RPBE run on coincidence interface of Cu(111) with Ta-terminated rock-salt TaN(111), 13:9 lattice match, 13.9° rotation, strains of -2.3% and -2.3% in TaN (remark: not checked against measurements; an idealized interface; the partner has distorted) finished: work of cleaving inside the Cu, leaving its interfacial layer attached = 1.98 J m⁻²
RPBE run on coincidence interface of Cu(111) with O-terminated α-Al2O3(0001), 13:4 lattice match, 13.9° rotation, strains of -4.2% and -4.2% in Al2O3 (remark: not checked against measurements; an idealized interface; the partner is strained, as a thick film wouldn't be; the bare oxygen-rich face may have a lower form; its electronic or magnetic state is unsure) finished: work of cleaving inside the Cu, leaving its interfacial layer attached = 2.32 J m⁻²
DFT-PBEsol run on coincidence interface of Cu(111) with β-Si3N4(0001), 9:1 lattice match, 0° rotation, strains of -0.3% and -0.3% in Si3N4 (remark: not checked against measurements; an idealized interface) finished: work of cleaving inside the Cu, leaving its interfacial layer attached = 2.78 J m⁻²
rev-vdW-DF2 run on coherent interface of Cu(111) with two sheets of h-BN, 1:1 lattice match, 0° rotation, strains of 0.7% and 0.7% in BN (remark: not checked against measurements; an idealized interface) finished: work of cleaving inside the Cu, leaving its interfacial layer attached = 2.69 J m⁻²
DFT-PBEsol run on coincidence interface of Cu(111) with Mo(110), 10:8 lattice match, 5.3° rotation, strains of 0.3% and -1.7% in Mo (remark: not checked against measurements; an idealized interface) finished: work of cleaving inside the Cu, leaving its interfacial layer attached = 3.23 J m⁻²
r²SCAN+rVV10 run on coincidence interface of Cu(111) with Ta-terminated trigonal Ta2N(0001), 13:9 lattice match, 13.9° rotation, strains of -1.2% and -1.2% in Ta2N (remark: not checked against measurements; an idealized interface) finished: work of cleaving inside the Cu, leaving its interfacial layer attached = 3.54 J m⁻²